Computed values

With r2SCAN, we obtain for neutral Te_Cd (site 2 of 3) in Cd₅ZnSe₅Te (No. 143) (36-atom simulation cell) a mean outward relaxation of the nearest neighbours around the defect of 0.271 Å and a largest displacement of a host atom of 0.655 Å. Calculations on neutral V_Ga (site 4 of 4) in Ga₇As₆Sb (No. 119) (28-atom simulation cell) with r2SCAN yield a mean outward relaxation of the nearest neighbours around the defect of -0.087 Å and a largest displacement of a host atom of 0.103 Å. With r2SCAN, we obtain for neutral V_Al in Ta-Pd-Al compound TaPd₅Al (No. 123) (28-atom simulation cell) a mean outward relaxation of the nearest neighbours around the defect of -0.033 Å and a largest displacement of a host atom of 0.038 Å. Calculations on neutral V_In (site 3 of 5) in In₅SnSb₃Te (No. 1) (30-atom simulation cell) with PBEsol yield a mean outward relaxation of the nearest neighbours around the defect of -0.582 Å and a largest displacement of a host atom of 0.791 Å. With r2SCAN, we obtain for neutral In_As (next to 4 In) in In₄AlAs₄Sb (No. 119) (30-atom simulation cell) a mean outward relaxation of the nearest neighbours around the defect of 0.107 Å and a largest displacement of a host atom of 0.132 Å. Calculations on a neutral Al-on-Ta antisite in Ta2CoAl3 (R-3m) (24-atom cell) with r2SCAN yield a mean outward relaxation of the nearest neighbours around the defect of 0.002 Å and a largest displacement of a host atom of 0.143 Å. With r2SCAN, we obtain for neutral V_Yb (next to 7 Au, 6 Sn and 1 Yb) in Yb-Au-Sn compound Yb₂Au₃Sn₂ (No. 12) (42-atom simulation cell) a mean outward relaxation of the nearest neighbours around the defect of -0.075 Å and a largest displacement of a host atom of 0.880 Å. With r2SCAN+rVV10, we obtain for neutral Pt_Se in HfPtS₂Se₂ (No. 164) (24-atom simulation cell) a mean outward relaxation of the nearest neighbours around the defect of -0.044 Å and a largest displacement of a host atom of 0.121 Å. Calculations on neutral V_Ga (site 1 of 2) in Ga₃AlP₂Sb₂ (No. 38) (32-atom simulation cell) with r2SCAN yield a mean outward relaxation of the nearest neighbours around the defect of -0.241 Å and a largest displacement of a host atom of 0.504 Å. With PBEsol, we obtain for neutral V_Ti (next to 6 Co and 2 Ti) in Ti-Co compound Ti₄Co₃ (No. 148) (28-atom simulation cell) a mean outward relaxation of the nearest neighbours around the defect of -0.435 Å and a largest displacement of a host atom of 1.225 Å. With r2SCAN, we obtain for neutral Al_Rh in Ca-Rh-Al compound Ca₂RhAl₃ (No. 194) (36-atom simulation cell) a mean outward relaxation of the nearest neighbours around the defect of 0.103 Å and a largest displacement of a host atom of 0.104 Å. Calculations on neutral V_Pd (next to 4 Mg, 6 Pd and 2 Y) in Mg-Y-Pd compound Mg₂YPd₅ (No. 139) (32-atom simulation cell) with r2SCAN yield a mean outward relaxation of the nearest neighbours around the defect of -0.013 Å and a largest displacement of a host atom of 0.117 Å. Calculations on neutral V_Si in Cs₂SiH₆ (No. 164) (54-atom simulation cell) with r2SCAN yield a mean outward relaxation of the nearest neighbours around the defect of -0.403 Å and a largest displacement of a host atom of 2.321 Å. Calculations on neutral V_Ti in Ti-Al compound Ti₂Al₅ (No. 139) (35-atom simulation cell) with r2SCAN yield a mean outward relaxation of the nearest neighbours around the defect of -0.023 Å and a largest displacement of a host atom of 0.097 Å. Calculations on a neutral Os vacancy in VOs (Pm-3m) (32-atom cell) with r2SCAN yield a mean outward relaxation of the nearest neighbours around the defect of -0.147 Å and a largest displacement of a host atom of 0.147 Å. Calculations on neutral V_Ni (site 2 of 2) in Hf-Ta-Ni compound HfTaNi₆ (No. 187) (24-atom simulation cell) with r2SCAN yield a mean outward relaxation of the nearest neighbours around the defect of -0.012 Å and a largest displacement of a host atom of 0.111 Å. Calculations on neutral Ni_Zr (11-fold site) in Zr₂TiPd₂Ni₂As₄ (No. 1) (33-atom simulation cell) with r2SCAN yield a mean outward relaxation of the nearest neighbours around the defect of -0.032 Å and a largest displacement of a host atom of 0.141 Å. Calculations on neutral Ga_Ta in gallium tantalum oxide GaTaO₄ (No. 30) (24-atom simulation cell) with HSE06 yield a mean outward relaxation of the nearest neighbours around the defect of 0.022 Å and a largest displacement of a host atom of 0.197 Å. Calculations on a neutral Ta vacancy in TaVFe4 (F-43m) (24-atom cell) with r2SCAN (remark: doubtful) yield a mean outward relaxation of the nearest neighbours around the defect of -0.045 Å and a largest displacement of a host atom of 0.172 Å. Calculations on neutral V_Sr in Sr-Pd-Ag-Bi compound Sr₂Pd₃AgBi₄ (No. 115) (30-atom simulation cell) with r2SCAN yield a mean outward relaxation of the nearest neighbours around the defect of 0.002 Å and a largest displacement of a host atom of 0.176 Å. Calculations on neutral V_Fe (next to 3 Fe and 7 Ga) in Zr-Fe-Ga compound ZrFe₅Ga₇ (No. 8) (26-atom simulation cell) with r2SCAN yield a mean outward relaxation of the nearest neighbours around the defect of -0.037 Å and a largest displacement of a host atom of 0.166 Å. Calculations on a neutral Mg vacancy (next to 7 Cu, 1 Ir and 6 Mg) in Mg3IrCu2 (P-3m1) (48-atom cell) with r2SCAN (remark: doubtful: the result may have an error that comes from the set-up or the analysis) yield a mean outward relaxation of the nearest neighbours around the defect of -0.271 Å. With r2SCAN, we obtain for neutral Ni_Pd in W-Pd-Ni compound WPdNi₄ (No. 216) (24-atom simulation cell) a mean outward relaxation of the nearest neighbours around the defect of -0.027 Å and a largest displacement of a host atom of 0.052 Å. Calculations on neutral V_Al (site 1 of 2) in Ga₃Al₂As₄Sb (No. 8) (30-atom simulation cell) with r2SCAN yield a mean outward relaxation of the nearest neighbours around the defect of -0.207 Å and a largest displacement of a host atom of 0.451 Å.